Computed values

HSE06 on r²SCAN geometries gives Sn on Si's site at the 30° Shockley partial in Si [Fd-3m] (Burgers vector 1/6⟨112⟩, line along ⟨110⟩, glide plane (111), core structure: glide set, with its core atoms paired along the line, one defect per 15.4 Å of line) (remark: the same calculation in r2SCAN missed its lab check) a binding energy to the dislocation (positive = attractive) at a Fermi level 0.16 eV above the VBM of 0.33 eV and a binding energy to the dislocation (positive = attractive) at a Fermi level 1.11 eV above the VBM of 0.33 eV.